With r2SCAN meta-GGA, we obtain for gamma''-NbNi<sub>3</sub> [I4/mmm] an rms vibrational amplitude of niobium along a single axis at T = 298 K of 0.057 Å and an rms vibrational amplitude of nickel along a single axis at T = 298 K of 0.066 Å.
Calculations on tetragonal MnGaAlSe<sub>4</sub> [I-4] with r²SCAN+rVV10 yield a square root of the c-axis mean-square displacement (MSD) of Se at 298 K of 0.107 Å and a r.m.s. amplitude of thermal vibration of Se transverse to the c-axis at T = 298 K of 0.106 Å.
With HSE06 + SOC, we obtain for holes in Cu2Ga2TeSe3 [C2] a largest ratio of power factor to scattering time at room temperature with a thermopower of at least 100 μV/K in magnitude of 6.2 ×10¹⁰ W/(m K² s) and a largest ratio of power factor to scattering time at 600 K with a thermopower of at least 100 μV/K in magnitude of 26 ×10¹⁰ W/(m K² s).
Calculations on KNiPO4 [Pna21] with r²SCAN+U yield a P<sub>s</sub> of 18.5 μC/cm², a switching energy barrier ΔE (upper limit) of 79.1 meV per atom, an upper bound to the double-well depth of the polar distortion of 31.3 meV per atom, an upper limit of the intrinsic coercive field of 150 MV/cm and an energy of the nonpolar reference structure relative to the polar phase of 31.3 meV per atom.
Calculations on CuCdAlS3 [Cm] with r2SCAN meta-GGA (remark: signs depend on the cell's orientation) yield an electronic EO coefficient r<sub>11</sub>^el of -1.40 pm/V, an electronic EO coefficient r<sub>33</sub>^el of 1.97 pm/V, an electronic EO coefficient r<sub>23</sub>^el of 2.48 pm/V, an electronic EO coefficient r<sub>42</sub>^el of 2.35 pm/V, an electronic EO coefficient r<sub>31</sub>^el of 0.02 pm/V and an electronic EO coefficient r<sub>13</sub>^el of -1.17 pm/V.
Calculations on monoclinic La<sub>4</sub>N<sub>2</sub>SeS<sub>2</sub> [C2/m] with r²SCAN and r²SCAN+rVV10 yield an optical dielectric constant of 6.40, an ionic permittivity of 13.2, a refractive index n of 2.53, a n<sub>max</sub> − n<sub>min</sub> of 0.150, a sub-gap reflectivity R of 0.188 and an optical polarizability of 34.3 Å³ per formula unit.
With r2SCAN meta-GGA, we obtain for β-Ge3N4 [P63/m] (at 300 K) a median v<sub>g</sub> of heat-carrying phonons along the κ<sub>max</sub> direction of 3.3 km/s and a median phonon scattering time for heat-carrying modes in the direction of best heat conduction of 20 ps.
Calculations on CB electrons in monoclinic YSb<sub>3</sub>S<sub>6</sub> [P2<sub>1</sub>/m] with r²SCAN + SOC (remark: The undoped crystal's own electrons and holes change the coefficient by 10 μV/K or more up to 10¹⁸ per cm³ at 900 K, and the second set's often at heavier doping and lower temperature too. Those values hang on the gap, and on giving electrons and holes the same relaxation time. r2SCAN usually makes a gap too narrow. HSE06 gives these bands a gap of 1.49 eV) yield a Seebeck coefficient α for a doping density of 1e+18/cm³ at 900 K of -566 uV/K, a Seebeck coefficient α for a doping density of 1e+19/cm³ at 900 K of -394 uV/K, a Seebeck coefficient α for a doping density of 1e+20/cm³ at 900 K of -198 uV/K and a Seebeck coefficient α for a doping density of 1e+21/cm³ at 900 K of -57 uV/K.
With r2SCAN meta-GGA, we obtain for tetragonal Sr<sub>3</sub>AlO<sub>4</sub>F [I4/mcm] (absolute temperature 300 K) a lattice thermal conductivity κ<sub>L</sub> of 1.9 W/mK, a lattice contribution to thermal conductivity in the isotopically pure limit of 1.9 W/mK, a lattice thermal conductivity κ<sub>L</sub> for 100 nm grains of 1.7 W/mK, a lattice thermal diffusivity of 0.78 mm²/s, a C<sub>V</sub> per unit volume of 2.40 MJ/(m³ K) and a heat-capacity-weighted anharmonic phonon linewidth as a percentage of frequency of 6.2.
With HSE06 + SOC, we obtain for electrons in Na2Mg(CO3)2 [R-3] a Seebeck coefficient α for a doping density of 1e+18/cm³ at 900 K of -659 uV/K, a Seebeck coefficient α for a doping density of 1e+19/cm³ at 900 K of -461 uV/K, a Seebeck coefficient α for a doping density of 1e+20/cm³ at 900 K of -267 uV/K and a Seebeck coefficient α for a doping density of 1e+21/cm³ at 900 K of -102 uV/K.
With r²SCAN+rVV10, we obtain for cubic ordered Cd<sub>0.75</sub>Zn<sub>0.25</sub>Te [P-43m] (absolute temperature 300 K) a cutoff frequency for 50% of the phonon heat transport of 25 cm-1 and a cutoff frequency for 90% of the phonon heat transport of 64 cm-1.
Calculations on cubic ordered Mg<sub>0.25</sub>Cd<sub>0.75</sub>Te [P-43m] with r²SCAN+rVV10 and r²SCAN (remark: signs depend on the cell's orientation) yield a piezoelectric constant d14 of 5.7 pC/N.
With r2SCAN meta-GGA, we obtain for rock-salt AgCl [Fm-3m] a scattering efficiency of the most intense Raman band of 0 ×10⁻⁹ per cm per sr, a total Raman scattering efficiency of 0 ×10⁻⁹ per cm per sr and an average ion-clamped dielectric constant of 4.52. As measured, AgCl (Fm-3m) has an electronic permittivity of 4 (NaCl type, infrared reflectivity oscillator fit).
Calculations on chalcopyrite LiInTe<sub>2</sub> with r²SCAN+rVV10 and r²SCAN (remark: signs depend on the cell's orientation) yield a piezoelectric constant d14 of 3.8 pC/N and a piezoelectric constant d36 of 4.7 pC/N.
Calculations on orthorhombic CdSnSbP [I2<sub>1</sub>2<sub>1</sub>2<sub>1</sub>] (absolute temperature 600 K) with r²SCAN+rVV10 yield a lattice thermal conductivity κ<sub>L</sub> of 2.4 W/mK, a lattice contribution to thermal conductivity in the isotopically pure limit of 2.4 W/mK, a lattice thermal conductivity κ<sub>L</sub> for 100 nm grains of 1.4 W/mK, a lattice thermal diffusivity of 1.8 mm²/s, a C<sub>V</sub> per unit volume of 1.38 MJ/(m³ K) and a heat-capacity-weighted anharmonic phonon linewidth as a percentage of frequency of 3.2.
With r2SCAN meta-GGA, we obtain for scheelite-type KIO<sub>4</sub> a dominant Raman mode frequency of 810 cm-1, a strongest Raman peak area as % of total spectral area of 46, a scattering efficiency of the most intense Raman band of 320 ×10⁻⁹ per cm per sr, a total Raman scattering efficiency of 690 ×10⁻⁹ per cm per sr and an average ion-clamped dielectric constant of 2.64.
Calculations on rhombohedral CaV(CO<sub>3</sub>)<sub>2</sub> [R-3] with r²SCAN+U yield a constant-volume specific heat capacity at 298 K of 0.734 kJ/(kg K).
With r2SCAN meta-GGA, we obtain for triclinic Sr<sub>3</sub>P<sub>4</sub>O<sub>13</sub> [P-1] an rms vibrational amplitude of strontium along a single axis at T = 0 K of 0.043 Å, an rms vibrational amplitude of phosphorus along a single axis at T = 0 K of 0.042 Å and an rms vibrational amplitude of oxygen along a single axis at T = 0 K of 0.062 Å.
With r2SCAN meta-GGA, we obtain for orthorhombic BaEr<sub>2</sub>S<sub>4</sub> [Pnma] a highest LO frequency of the IR-active modes of 332 cm-1.
With r²SCAN + SOC, we obtain for holes in NbSe2Br2 [C2/m] (remark: The undoped crystal's own electrons and holes change the coefficient by 10 μV/K or more up to 10¹⁹ per cm³ at 900 K, and the second set's often at heavier doping and lower temperature too. Those values, of which some even have their sign reversed, hang on the gap, and on giving electrons and holes the same relaxation time. r2SCAN usually makes a gap too narrow. HSE06 gives these bands a gap of 1.73 eV) a Seebeck coefficient α for a doping density of 1e+18/cm³ at room temperature of 638 uV/K, a Seebeck coefficient α for a doping density of 1e+19/cm³ at room temperature of 440 uV/K, a Seebeck coefficient α for a doping density of 1e+20/cm³ at room temperature of 246 uV/K and a Seebeck coefficient α for a doping density of 1e+21/cm³ at room temperature of 89 uV/K.
Calculations on ScPSe2S2 [P-1] with r²SCAN + SOC yield a thermoelectric power of the undoped crystal at 900 K with density-of-states scattering of -805 uV/K.
With r²SCAN + SOC, we obtain for monoclinic BaAgAuSiTe<sub>4</sub> [C2] (remark: The undoped crystal's own electrons and holes change the coefficient by 10 μV/K or more up to 10¹⁸ per cm³ at 300 K, up to 10¹⁹ at 600 K and up to 10¹⁹ at 900 K, and the second set's often at heavier doping and lower temperature too. Those values hang on the gap, and on giving electrons and holes the same relaxation time. r2SCAN usually makes a gap too narrow. HSE06 gives these bands a gap of 0.44 eV) a thermoelectric power of the undoped crystal at room temperature with density-of-states scattering of -121 uV/K, a thermoelectric power of the undoped crystal at 600 K with density-of-states scattering of 19 uV/K and a thermoelectric power of the undoped crystal at 900 K with density-of-states scattering of 39 uV/K.
With r2SCAN meta-GGA, we obtain for Na<sub>3</sub>Li<sub>3</sub>In<sub>2</sub>F<sub>12</sub> garnet a wavenumber ν̃ of the most intense IR line of 480 cm-1, an absolute infrared intensity of the most intense band of 1886 km/mol, a total IR intensity of 4234 km/mol and a highest LO frequency of the IR-active modes of 597 cm-1.
Calculations on cubic Rh<sub>2</sub>FeGa [Fm-3m] with DFT (PBEsol) yield a current-weighted MFP at room temperature of 45 nm and a current spin polarization (majority spin positive) of 97 %.
With r²SCAN+rVV10, we obtain for r-BS (absolute temperature 600 K) a median mean free path (MFP) of heat-conducting phonons of 100 nm, a median v<sub>g</sub> (heat carriers) of 5.4 km/s and a median phonon lifetime (heat-carrying modes) of 16 ps.
Calculations on tetragonal MgInGaSe<sub>4</sub> [I-4] (absolute temperature 300 K) with r²SCAN+rVV10 yield a lattice thermal conductivity κ<sub>L</sub> of 5.1 W/mK, a lattice contribution to thermal conductivity in the isotopically pure limit of 5.2 W/mK, a lattice thermal conductivity κ<sub>L</sub> for 100 nm grains of 2.7 W/mK, a lattice thermal diffusivity of 3.5 mm²/s, a C<sub>V</sub> per unit volume of 1.45 MJ/(m³ K) and a heat-capacity-weighted anharmonic phonon linewidth as a percentage of frequency of 0.97.
Calculations on AlF3 [Cmcm] with HSE06 hybrid DFT yield an optical dielectric constant of 1.78, a refractive index n of 1.34, a n<sub>max</sub> − n<sub>min</sub> of 0.007, a sub-gap reflectivity R of 0.021 and an optical polarizability of 2.42 Å³ per formula unit. Experimentally, AlF3 (R-3c) has a refractive index of 1.385.
With r²SCAN+rVV10, we obtain for TlHoTe2 [R-3m] (at 300 K) a 100 × F<sub>cubic</sub>/F<sub>harmonic</sub> at classical thermal displacements of 22, a percentage contribution of four-phonon processes to the scattering of heat-carrying phonons of 18 and a percentage of lattice thermal conductivity from wave-like tunnelling of 6.
With r2SCAN meta-GGA, we obtain for orthorhombic CoGe [Pnma] (absolute temperature 600 K) a lattice thermal conductivity κ<sub>L</sub> of 7.8 W/mK, a lattice contribution to thermal conductivity in the isotopically pure limit of 8.0 W/mK, a lattice thermal conductivity κ<sub>L</sub> for 100 nm grains of 6.1 W/mK, a lattice thermal diffusivity of 2.5 mm²/s, a C<sub>V</sub> per unit volume of 3.10 MJ/(m³ K) and a heat-capacity-weighted anharmonic phonon linewidth as a percentage of frequency of 1.2.
Calculations on tetragonal YAgTe<sub>2</sub> [P-42<sub>1</sub>m] with r²SCAN + SOC (remark: The undoped crystal's own electrons and holes change the coefficient by 10 μV/K or more up to 10¹⁸ per cm³ at 900 K, and the second set's often at heavier doping and lower temperature too. Those values hang on the gap, and on giving electrons and holes the same relaxation time. r2SCAN usually makes a gap too narrow. HSE06 gives these bands a gap of 1.38 eV) yield an intrinsic S<sub>aa</sub>(600 K) of 352 uV/K, an intrinsic S<sub>aa</sub>(900 K) of 256 uV/K, an intrinsic Seebeck coefficient along the c axis at 600 K of -150 uV/K and an intrinsic Seebeck coefficient along the c axis at 900 K of -165 uV/K.
With r²SCAN + SOC, we obtain for triclinic NdCuW<sub>2</sub>O<sub>8</sub> [P-1] (remark: The undoped crystal's own electrons and holes change the coefficient by 10 μV/K or more up to 10¹⁸ per cm³ at 900 K, and the second set's often at heavier doping and lower temperature too. Those values hang on the gap, and on giving electrons and holes the same relaxation time. r2SCAN usually makes a gap too narrow. In the DFT code and without spin-orbit coupling, HSE06 gives these bands a gap of 2.52 eV) an intrinsic σ/τ at 900 K of 0.0016 ×10¹⁸ per Ω m s.
Calculations on tetragonal Zr<sub>2</sub>Pd<sub>2</sub>AlSb [I-42d] with HSE06 + SOC yield a S<sub>undoped</sub>(600 K) of -374 uV/K and a S<sub>undoped</sub>(900 K) of -286 uV/K.